Computed values

Formula & Symmetry & System & Theory & Remark & Result & measured \\
\hline
Au3InSb2 & Cmcm, #63 & - & DFT-r2SCAN & - & power reflection coefficient at 589 nm 78.79 %; refractive index at a wavelength of 589 nm 1.780; Im(ñ) at 589 nm 5.082; Im(ñ) at 193 nm 1.833 & - \\
Cr2N4NbTi & Pmm2, #25 & at 4.5 GPa & DFT-r2SCAN & - & power reflection coefficient at 589 nm 48.19 %; refractive index at a wavelength of 589 nm 2.201; Im(ñ) at 589 nm 2.598; refractive index at a wavelength of 193 nm 2.365; Im(ñ) at 193 nm 1.776 & - \\
Ta2MoGe2Si4 & C2 & at 6 GPa & DFT-r2SCAN & - & power reflection coefficient at 589 nm 51.42 %; refractive index at a wavelength of 589 nm 5.040; Im(ñ) at 589 nm 2.240; refractive index at a wavelength of 193 nm 2.323; Im(ñ) at 193 nm 3.421 & - \\
Co2Nb3NiSi3 & P3m1, #156 & +2% uniaxial strain along [0001] & DFT-r2SCAN & - & power reflection coefficient at 589 nm 49.72 %; refractive index at a wavelength of 589 nm 4.863; Im(ñ) at 589 nm 2.078; refractive index at a wavelength of 193 nm 1.527; Im(ñ) at 193 nm 2.582 & - \\
Ag2GeSTe2 & Cmc2_1, #36 & -0.8% uniaxial strain along [100] & DFT-PBEsol & - & power reflection coefficient at 589 nm 29.84 %; refractive index at a wavelength of 589 nm 2.905; Im(ñ) at 589 nm 1.146; refractive index at a wavelength of 193 nm 1.524; Im(ñ) at 193 nm 1.933 & - \\
NbRuTa2Zr2 & C2/m, #12 & - & DFT-r2SCAN & - & power reflection coefficient at 589 nm 64.44 %; refractive index at a wavelength of 589 nm 4.014; Im(ñ) at 589 nm 4.474; refractive index at a wavelength of 193 nm 1.340; Im(ñ) at 193 nm 2.721 & - \\
beta-dimolybdenum nitride & - & +2.4% uniaxial strain along [110] & SCAN & - & power reflection coefficient at 589 nm 55.87 %; refractive index at a wavelength of 589 nm 4.154; Im(ñ) at 589 nm 3.330; refractive index at a wavelength of 193 nm 1.654; Im(ñ) at 193 nm 2.489 & - \\
AgCoRu & Pmm2, #25 & - & DFT-r2SCAN & - & power reflection coefficient at 589 nm 67.24 %; refractive index at a wavelength of 589 nm 3.372; refractive index at a wavelength of 193 nm 1.049 & - \\
FeInLu2 & P4/mmm, #123 & on the lattice of Sc2FeIn & DFT-PBEsol & - & power reflection coefficient at 589 nm 50.00 %; refractive index at a wavelength of 589 nm 3.520; Im(ñ) at 589 nm 2.780; refractive index at a wavelength of 193 nm 1.407; Im(ñ) at 193 nm 2.325 & - \\
CoMn2Mo6Ni3 & P4mm, #99 & - & DFT-PBEsol & - & power reflection coefficient at 589 nm 64.74 %; refractive index at a wavelength of 589 nm 3.633; Im(ñ) at 589 nm 4.444; refractive index at a wavelength of 193 nm 0.825; Im(ñ) at 193 nm 2.533 & - \\
Bi3Sb & Im-3m, #229 & - & LAK & - & power reflection coefficient at 589 nm 97.28 %; refractive index at a wavelength of 589 nm 0.185; Im(ñ) at 589 nm 5.085; refractive index at a wavelength of 193 nm 2.154; Im(ñ) at 193 nm 1.065 & - \\
Se3Sn2Zn & I4/mmm, #139 & - & DFT-r2SCAN & - & power reflection coefficient at 589 nm 48.15 %; refractive index at a wavelength of 589 nm 4.509; Im(ñ) at 589 nm 2.106; refractive index at a wavelength of 193 nm 1.262; Im(ñ) at 193 nm 1.730 & - \\
Al4Cr3Ru & P4/mmm, #123 & - & mBEEF & - & power reflection coefficient at 589 nm 46.58 %; refractive index at a wavelength of 589 nm 3.521; Im(ñ) at 589 nm 2.434; refractive index at a wavelength of 193 nm 2.360; Im(ñ) at 193 nm 1.942 & - \\
ordered Sn0.5Si0.5C3 & Amm2, #38 & +2% uniaxial strain along [010] & rSCAN & doubtful: the k-mesh, or the interpolation on it, may be too coarse & power reflection coefficient at 589 nm 12.57 %; refractive index at a wavelength of 589 nm 1.460; Im(ñ) at 589 nm 0.793 & - \\
Cu5AgP & P4/mmm & +2.25% shear strain between [110] and [001] & DFT-r2SCAN & - & power reflection coefficient at 589 nm 57.73 %; refractive index at a wavelength of 589 nm 2.237; Im(ñ) at 589 nm 3.270; refractive index at a wavelength of 193 nm 1.279; Im(ñ) at 193 nm 1.645 & - \\
cubic STO & Pm-3m, #221 & +4.5% shear strain between [001] and [110] & HSE06+BSE & - & power reflection coefficient at 589 nm 19.09 %; refractive index at a wavelength of 589 nm 2.551 & unstrained SrTiO3 (Pm-3m): refractive index = 2.409 (single crystal, at 589 nm, Verneuil boule) \\
Al2LaO6Sc & P-3m1, #164 & +1.5% uniaxial strain along [11-20], other dimensions held & G0W0+BSE & - & power reflection coefficient at 589 nm 11.97 %; refractive index at a wavelength of 589 nm 2.058 & - \\
Mg5Y & P4/mmm & - & DFT-PBEsol & - & power reflection coefficient at 589 nm 74.54 %; refractive index at a wavelength of 589 nm 2.197; Im(ñ) at 589 nm 4.928; refractive index at a wavelength of 193 nm 0.319; Im(ñ) at 193 nm 1.405 & - \\
In2AlN2As & P3m1 & - & LAK & doubtful & power reflection coefficient at 589 nm 39.81 %; refractive index at a wavelength of 589 nm 2.169; refractive index at a wavelength of 193 nm 1.653 & - \\
ZrPt6Cu & P4/mmm & at 16 GPa & optPBE-vdW & - & power reflection coefficient at 589 nm 58.92 %; refractive index at a wavelength of 589 nm 4.500; Im(ñ) at 589 nm 3.684; refractive index at a wavelength of 193 nm 1.312; Im(ñ) at 193 nm 1.898 & - \\
Ag3Ge & Pmmn, #59 & - & BEEF-vdW & - & power reflection coefficient at 589 nm 66.07 %; refractive index at a wavelength of 589 nm 3.086; Im(ñ) at 589 nm 4.436; refractive index at a wavelength of 193 nm 0.958; Im(ñ) at 193 nm 1.634 & - \\
Al2HfMgO6 & P-3m1, #164 & - & HSE06+BSE & - & power reflection coefficient at 589 nm 9.113 %; refractive index at a wavelength of 589 nm 1.865 & - \\
aluminum tetraoxycarbide & Cmc2_1, #36 & - & HSE06+BSE & - & power reflection coefficient at 589 nm 9.209 %; refractive index at a wavelength of 589 nm 1.871 & Al4CO4 (orthorhombic): refractive index = 1.985 (at 589 nm, least principal value) \\
lutetium orthophosphate & I4_1/amd, #141 & on the lattice of LuSbO4 & HSE06+BSE & - & power reflection coefficient at 589 nm 8.800 %; refractive index at a wavelength of 589 nm 1.843 & - \\